Cr3Si [Pm-3n] was studied in LDA (remark: without LO-TO splitting), where its ω<sub>max</sub>(Γ) equals 434 cm^-1.
orthorhombic OsB<sub>2</sub> [Pmmn] (-2% biaxial strain parallel to (001)) was studied in r2SCAN, where its DOS near E<sub>F</sub> (about ±0.2 eV) equals 0.178 states/eV per atom, its unscreened plasma energy averaged over polarisation directions equals 4.887 eV, its bulk resistivity × MFP, directional mean equals 14.31 10⁻¹⁶ Ω m², its strain energy equals 16.71 meV/atom and its mean biaxial stress (tension positive) equals -15.33 GPa.
monoclinic Be<sub>2</sub>CdZnSe<sub>2</sub>S<sub>2</sub> [C2] was studied in LDA, where its calculated smallest valence-to-conduction band gap at the same k-point equals 2.095 eV.
HfGe2SiO8 [I-4m2] was studied in HSE06, where its calculated smallest valence-to-conduction band gap at the same k-point equals 3.582 eV.
Within SCAN, trigonal ZrSn<sub>3</sub>SSe<sub>7</sub> [P3m1] (remark: doubtful: it includes the strain energy of another functional's geometry) is found to have an enthalpy of formation of -0.65 eV/atom.
Within PBEsol, Ti3Pt3GeSi2 [Imm2] (remark: doubtful) is found to have an electron effective mass m* of 0.52 mₑ.
Within PBEsol, InAlTe2 [R-3m] is found to have a bulk resistivity × MFP, directional mean of 26.73 10⁻¹⁶ Ω m², a ρ<sub>0λ</sub> within the basal plane of 30.79 10⁻¹⁶ Ω m², a ρλ along the c-axis of 21.15 10⁻¹⁶ Ω m², a Poisson's ratio from the Hill-averaged bulk and shear moduli of 0.303, a polycrystalline longitudinal sound velocity of 3.233 km s⁻¹ and a S-wave velocity of the polycrystalline material of 1.719 km s⁻¹.
Within PBEsol+D3(BJ), anticotunnite Na<sub>2</sub>S is found to have a calculated electronic band gap of 2.14 eV.